Calculated properties

Task: estimate the DFT-HSE06 result for orthorhombic thallium cerium sulfide (TlCe₂S₆) (Immm, orthorhombic).
Answer: max abs(m) in Ce atomic spheres 0.98 Bohr magnetons

Task: estimate the DFT-HSE06 result for trigonal chromium tantalum oxide (Cr₂TaO₆) (P-31m, trigonal).
Answer: max abs(m) in Cr atomic spheres 2.50 Bohr magnetons

Task: estimate the DFT-HSE06 result for Bi3NiMn2O9 (C2/c).
Answer: max abs(m) in Mn atomic spheres 3.36 Bohr magnetons and max abs(m) in Ni atomic spheres 1.70 Bohr magnetons

Task: estimate the DFT-HSE06 result for CaGaF6 (Fm-3m).
Answer: max abs(m) in F atomic spheres 0.17 Bohr magnetons

Task: estimate the DFT-HSE06 result for Li2MnRh3O8 (R-3m).
Answer: max abs(m) in Mn atomic spheres 2.88 Bohr magnetons and max abs(m) in Rh atomic spheres 0.57 Bohr magnetons

Q: What does DFT-HSE06 give for rhombohedral lithium calcium platinum oxide (LiCa₃PtO₆) (R-3c, rhombohedral)?
A: The max abs(m) in Pt atomic spheres is 0.43 Bohr magnetons and the max abs(m) in O atomic spheres is 0.12 Bohr magnetons.

Q: What does DFT-HSE06 give for cubic sodium silver bromide (Na₆AgBr₈) (Fm-3m, cubic)?
A: The max abs(m) in Ag atomic spheres is 0.30 Bohr magnetons and the max abs(m) in Br atomic spheres is 0.11 Bohr magnetons.

Task: estimate the DFT-HSE06 result for Na3Hg2PdO6 (C2/m).
Answer: max abs(m) in O atomic spheres 0.24 Bohr magnetons and max abs(m) in Hg atomic spheres 0.14 Bohr magnetons

Q: What does DFT-HSE06 give for orthorhombic Cr₂ZrSbO₈ (Cmmm, orthorhombic)?
A: The max abs(m) in Cr atomic spheres is 2.49 Bohr magnetons and the max abs(m) in O atomic spheres is 0.20 Bohr magnetons.

Task: estimate the DFT-HSE06 result for CeMoF6 (P312).
Answer: max abs(m) in Mo atomic spheres 1.76 Bohr magnetons and max abs(m) in Ce atomic spheres 0.94 Bohr magnetons

Task: estimate the DFT-HSE06 result for LiPtTeO6 (P-31c).
Answer: max abs(m) in Pt atomic spheres 0.32 Bohr magnetons and max abs(m) in O atomic spheres 0.26 Bohr magnetons

Q: What does DFT-HSE06 give for rhombohedral potassium cadmium fluoride (K₆CdF₁₂) (R-3, rhombohedral)?
A: The max abs(m) in F atomic spheres is 0.49 Bohr magnetons and the max abs(m) in Cd atomic spheres is 0.21 Bohr magnetons.